{"formula": "monoclinic HfO2", "sg": "P21/c", "case": "Ir on Hf's site, net spin 1 μB at charge -2 and 0 μB at charge -3", "xc": "DD-r²SCAN", "remark": "one charge is never the lowest (negative U); the host also self-traps holes; such values missed their lab check", "vertical emission energy for radiative capture of a hole by the defect in charge state -3 [eV]": 3.72, "vertical valence-band-to-defect transition energy, initial charge -2 [eV]": 5.77}
{"formula": "gaseous InMe2(OiPr)", "case": "name: isopropoxodimethylindium", "xc": "ωB97M-V without VV10//ωB97X-D3(BJ)", "remark": "not checked against measurements", "static isotropic electronic polarizability α_iso [Å³]": 15.7}